According to DFT-PBE, a sheet of NbSe₂ (biaxial in-plane strain ε = +1.2%) has a work function φ of 5.61 eV.

According to DFT-r2SCAN, a sheet of FeBr2 (+2% biaxial strain in its plane) has a work function φ of 5.37 eV.

According to MS2, a sheet of MoReS₄ (biaxial in-plane strain ε = +3%) has a work function φ of 4.45 eV.

According to DFT-PBE, a sheet of BGeTe has a work function φ of 3.59 eV.

According to DFT-PBE, a sheet of NbSnTe₄ has a work function φ of 5.16 eV.

At the rev-vdW-DF2 level, a sheet of GeSc₂Se₂Te₂ (biaxial in-plane strain ε = -0.5%) (remark: doubtful) shows a work function φ of 5.26 eV.

At the rVV10 level, a sheet of Fe2AsI (+0.5% uniaxial strain in its plane, at right angles to a shortest lattice vector) (remark: doubtful) shows a work function φ of 5.25 eV.

At the MS2 level, a sheet of SbVN₂Cl₂ (biaxial in-plane strain ε = +1.6%) shows a work function φ of 5.80 eV.

At the DFT-PBE level, a sheet of TiZrPTe₂ shows a work function φ of 4.98 eV.

According to PBE+D3(BJ), a sheet of Mo3SnTe8 (remark: doubtful) has a work function φ of 4.53 eV.

At the DFT-PBE level, a sheet of Ag₃Ga₃S₂Se₄ (in the In₃Ga₃S₂Se₄ lattice) (remark: doubtful) shows a work function φ of 4.85 eV.

At the DFT-PBE level, a sheet of MnSe (remark: not the ground state) shows a work function φ of 4.46 eV.

At the DFT-PBE level, a sheet of ZrTe₅ shows a work function φ of 4.40 eV.

At the DFT-PBE level, a sheet of TaS2 shows a work function φ of 5.03 eV.

At the DFT-HSE06 level, a sheet of WSnTe4 (remark: doubtful: this k-mesh is coarse for a metal) shows a work function φ of 4.88 eV.

According to DFT-PBE, a sheet of TaPtS₄ (biaxial in-plane strain ε = +3%) has a work function φ of 5.34 eV.

According to DFT-PBEsol, a sheet of AsNbSe₄ (remark: doubtful) has a work function φ of 5.29 eV.

According to DFT-PBEsol, a sheet of Ge2PbC3 (+2.4% biaxial strain in its plane) (remark: doubtful) has a work function φ of 4.33 eV.

At the DFT-PBE level, a sheet of NiO shows a work function φ of 4.91 eV.

According to DFT-PBEsol, a sheet of In₂Te₃ has a work function φ of 5.34 eV.

At the HSE03 level, a sheet of C (in-plane uniaxial ε = +4%, ⊥ shortest lattice translation) (remark: doubtful) shows a work function φ of 4.40 eV.

At the vdW-DF level, a sheet of CoBi₂Te₄ shows a work function φ of 4.06 eV.

According to PBEsol+SOC, a sheet of Nb₂S₃Se (remark: doubtful) has a work function φ of 5.88 eV.

At the DFT (LDA) level, a sheet of NbMoS3Se (+1% biaxial strain in its plane) (remark: doubtful) shows a work function φ of 6.23 eV.